DFT results

Task: estimate the ωB97M-V/C-PCM//B3LYP-D4 result for the Si-N bond-breaking reaction in wet etching of silicon nitride by aqueous HF plus H3O⁺ (cluster model Si(NH2)3-NHSi(NH2)3) (microsolvated by 3 additional H2O, c(preassociated etchant) = 1 mol/L, associative path) (remark: this method missed its lab check; in ωB97M-V/SMD it lies below a neighboring minimum, so is no barrier from that side).
Answer: Gibbs energy of the sixth transition state relative to the separated reactants (H transfer, 25 °C) -125.1 kJ/mol

Q: What does LC-ωPBE-D3(BJ)/SMD//B3LYP-D4 give for Si–N bond cleavage by F⁻ in the silicon nitride cluster model Si(NH2)2F-NHSiH3 in aqueous solution (6 additional explicit H₂O, etchant at 1 mol L⁻¹, associative reaction path) (remark: this method missed its lab check; in ωB97M-V/SMD it lies below a neighboring minimum, so is no barrier from that side)?
A: The Gibbs energy of the sixth transition state relative to the separated reactants (H transfer, 25 °C) is -7.1 kJ/mol, the Gibbs energy of the seventh transition state relative to the separated reactants (H transfer, 25 °C) is 20.4 kJ/mol and the Gibbs energy of the ninth transition state relative to the separated reactants (Si-N breaks, 25 °C) is 31.3 kJ/mol.

Task: estimate the r2SCAN-D4/SMD//B3LYP-D4 result for the aqueous reaction SiF3-NHSiH3 + NH2O⁻ (Si–N scission, SiN_x cluster model) (3 additional explicit H₂O, etchant at 1 mol L⁻¹, associative reaction path) (remark: this method missed its lab check; no saddle was found, so a constrained structure stands in for it).
Answer: Gibbs energy of the sixth transition state relative to the separated reactants (Si-N breaks, 25 °C) -66.4 kJ/mol

Task: estimate the LC-ωPBE-D3(BJ)/SMD//B3LYP-D4 result for the H2SO4-facilitated splitting of the Si–N linkage of Si(NH2)3-NHSiH3 (a molecular model of silicon nitride) by water in aqueous media (microsolvated by 3 additional H2O, c(preassociated etchant) = 1 mol/L, associative path) (remark: this method missed its lab check; the vibrations don't confirm a saddle).
Answer: Gibbs energy of the sixth transition state relative to the separated reactants (H transfer, 25 °C) -92.6 kJ/mol

Task: estimate the LC-ωPBE-D3(BJ)/SMD//B3LYP-D4 result for the aqueous reaction SiF3-N(SiH3)2 + NH2O⁻ (Si–N scission, SiN_x cluster model) (3 additional explicit H₂O, etchant at 1 mol L⁻¹, associative reaction path) (remark: this method missed its lab check; in ωB97M-V/SMD it lies below a neighboring minimum, so is no barrier from that side).
Answer: Gibbs energy of the sixth transition state relative to the separated reactants (Si-N breaks, 25 °C) -65.9 kJ/mol